## (31-3)-oriented CrAsS4 surface in C2/m, outermost layer S (out of CrAsS4), subsurface CrAsS3 (out of CrAsS4) and CrAsS4
r2SCAN+rVV10 results
surface energy σ: 0.44 J/m^2

## (001)-oriented Ta2Tl4S11 surface in P-1, outermost layer S, subsurface Tl
r2SCAN+rVV10 results
surface energy σ: 0.28 J/m^2

## (01-15)-oriented BaNi2As2O8 surface in R-3, outermost layer O, subsurface O
r2SCAN+U results
surface energy σ: 0.82 J/m^2

## (011)-oriented Bi4Ag4Ba3 surface in Immm, outermost layer Ba, subsurface Ag and Bi
r2SCAN+rVV10 results
surface energy σ: 0.61 J/m^2

## (100)-oriented AuGeP surface in C2, outermost layer P, subsurface Ge
r2SCAN meta-GGA results
surface energy σ: 0.82 J/m^2

## (102)-oriented PrLiO2 surface in P2_1/c, outermost layer PrO, subsurface O
r2SCAN meta-GGA results
surface energy σ: 0.95 J/m^2

## Ba2Ni3O8 in C2/m, (110) surface, ending in O over O and Ba
r2SCAN+U results
surface energy σ: 0.65 J/m^2

## (210)-oriented ordered Mg0.75Hg0.25S surface in P-43m, outermost layer half a plane of Mg, subsurface S
r2SCAN meta-GGA results
surface energy σ: 0.73 J/m^2

## PuS in R-3m, (01-12) surface, ending in PuS over PuS
r2SCAN meta-GGA results
surface energy σ: 0.81 J/m^2

## (100)-oriented SrGeS3 surface in C2/m, outermost layer Sr, subsurface 2 S
r2SCAN+rVV10 results
surface energy σ: 0.39 J/m^2

## (01-1)-oriented SnAu2F8 surface in P-1, outermost layer F, subsurface F and F
r2SCAN+rVV10 results
surface energy σ: 0.19 J/m^2

## (100)-oriented Ta3GdO9 surface in C2/m, outermost layer 2 Ta, subsurface O
r2SCAN meta-GGA results
surface energy σ: 1.70 J/m^2

## reidite (ZrSiO4) in I41/a, (101) surface, ending in O over Si, O, O and ZrO
r2SCAN meta-GGA results
surface energy σ: 1.69 J/m^2

## K2SmP2S7 in C2, (001) surface, ending in K over S
r2SCAN+rVV10 results
surface energy σ: 0.14 J/m^2

## YSi3 in I4/mmm, (101) surface, ending in half a plane of Si over Y
r2SCAN meta-GGA results
surface energy σ: 0.89 J/m^2

## (100)-oriented AlPdCa surface in Pbcm, outermost layer Ca, subsurface Pd
r2SCAN meta-GGA results
surface energy σ: 0.70 J/m^2

## ThRh4B4 in P42/nmc, (001) surface, ending in half a plane of Th over Rh2B2
r2SCAN meta-GGA results
surface energy σ: 1.74 J/m^2

## TiP2 (titanium diphosphide) in Pnma, (210) face, outermost layer Ti, subsurface P
r2SCAN meta-GGA results
surface energy σ: 1.10 J/m^2

## (100)-oriented AgYBaSe3 surface in P2_1/m, outermost layer Ag, subsurface Se
r2SCAN+rVV10 results
surface energy σ: 0.67 J/m^2

## GdCo2Si2 in I4/mmm, (101) surface, ending in half a plane of Gd over Co
r2SCAN meta-GGA results
surface energy σ: 2.17 J/m^2

## (0001)-oriented hexagonal tantalum disilicide surface, outermost layer TaSi2, subsurface TaSi2
r2SCAN meta-GGA results
surface energy σ: 2.51 J/m^2

## (101)-oriented SmKF4 surface in Pnma, outermost layer F, subsurface half a plane of F, K, half a plane of F and Sm
r2SCAN meta-GGA results
surface energy σ: 0.61 J/m^2

## PbSnS3 in Pnma, (100) surface, ending in Pb over S (out of SnS), S, Sn (out of SnS), S, Pb and S
r2SCAN+rVV10 results
surface energy σ: 0.51 J/m^2

## (110)-oriented ordered InAs0.5P0.5 surface in I-42d, outermost layer In2AsP, subsurface In2AsP
r2SCAN+rVV10 results
surface energy σ: 0.77 J/m^2

## GaSbS3 in Pnma, (111) surface, ending in S over Sb, S and S
r2SCAN+rVV10 results
surface energy σ: 0.38 J/m^2

## CsAl(NH2)4 in P4/n, (001) surface, ending in 4 H over Cs
r2SCAN+rVV10 results
surface energy σ: 0.17 J/m^2

## (001)-oriented Al2Cr surface in Pnma, outermost layer Al, subsurface Cr
r2SCAN meta-GGA results
surface energy σ: 1.68 J/m^2

## (11-2)-oriented Al3Dy2Si2 surface in C2/m, outermost layer Si, subsurface Dy2Al3
r2SCAN meta-GGA results
surface energy σ: 1.14 J/m^2

## (11-1)-oriented In9Ba19N9 surface in C2/m, outermost layer Ba, subsurface BaIn, Ba and In
r2SCAN+rVV10 results
surface energy σ: 0.53 J/m^2

## La2YSi2 in P4/mbm, (100) surface, ending in La over Si
r2SCAN meta-GGA results
surface energy σ: 1.12 J/m^2

## Ca3Pt4Si4 in Immm, (011) surface, ending in half a plane of Ca over Ca and Pt
r2SCAN meta-GGA results
surface energy σ: 1.03 J/m^2

## (103)-oriented SrBa2O3 surface in Fddd, outermost layer SrBa2O3, subsurface SrBa2O3
r2SCAN meta-GGA results
surface energy σ: 0.45 J/m^2